[HSE06] Aurivillius-phase strontium bismuth tantalate in Cmc21, No. 36, Se-for-O substitution, substitutional site 8b, coordination number 1 with Ta ligands, mean bond length at the site 1.89 Å (remark: this charge state isn't settled): shortest Se–O bond length, q = +6 = 1.71 Å, Se off-site displacement, q = +6 = 1.36 Å, shortest Se–Ta bond length, q = 0 = 2.48 Å, Se off-site displacement, q = 0 = 0.69 Å